Calculations on the prereaction complex for gas-phase formation of W(HCOO)Cl4 and HCl from WCl5 and HCOOH by protonolysis (calculated as a doublet) with r2SCAN-D4//ωB97X-D3(BJ) (remark: not checked against measurements; strong spin-orbit coupling is left out) yield a ΔH(298 K) relative to separated reactants of -85.4 kJ mol⁻¹.

With r2SCAN-D4//ωB97X-D3(BJ), we obtain for the prereaction complex for the insertion SiH4(g) + GeH2(g) → GeH3SiH3(g) (S = 0) (remark: not checked against measurements) a ΔH(298 K) relative to separated reactants of -49.7 kJ mol⁻¹.

With ωB97M-V//ωB97X-D3(BJ) (ωB97X-V for some structures), we obtain for an intermediate complex in the ligand exchange MoF5 + Al(CH3)2Cl → MoClF4 + Al(CH3)2F in the gas phase (doublet, with both the old and the new bonds) (remark: not checked against measurements) a ΔH(298 K) relative to separated reactants of -147.6 kJ mol⁻¹.

With PW6B95-D3(BJ)//ωB97X-D3(BJ), we obtain for an intermediate of the gas-phase ligand exchange Cu(iPr-amd) + AlCl3 → CuCl + Al(iPr-amd)Cl2 (singlet, with both the old and the new bonds; iPr-amd: N,N'-diisopropylacetamidinate) (remark: not checked against measurements) a ΔH(298 K) relative to separated reactants of -294.2 kJ mol⁻¹.